Sn substituting for Al at the Σ5 (310)[001] symmetric tilt grain boundary in θ-CuAl2, segregant areal density 1.1 nm^-2 by r2SCAN (remark: not checked against measurements; may include another fault beside the boundary) => segregation energy from the same sort of site in bulk CuAl2 (negative if bound) (most stable site) -0.27 eV